Calculated properties

compound & space group & case & method & remark & result \\
\hline
RbTe & Pbam & - & hybrid DFT (HSE06) & - & calculated band gap 1.63 eV \\
tetragonal SrMg2Si2 & I4/mmm & with the lattice vectors of BaMg2Si2 & DFT (PBEsol) & doubtful: two programs disagree under PBEsol & Drude plasma energy (mean over directions) 3.026 eV; resistivity times mean free path, ρλ (mean over directions) 30.91 10⁻¹⁶ Ω m²; resistivity times mean free path, ρλ (along c) 29.05 10⁻¹⁶ Ω m² \\
orthorhombic Ta2PdSi2 & Immm & with the lattice vectors of Zr2PdSi2 & hybrid DFT (HSE06) & - & lowest optical phonon at the zone centre (negative if imaginary) 20.41 cm⁻¹ \\
cubic ordered InAs0.25P0.75 & Pm-3m & under uniaxial strain of -2% in the [110] direction & GFN1-xTB (tight binding) & - & volume 19.7 Å³/atom \\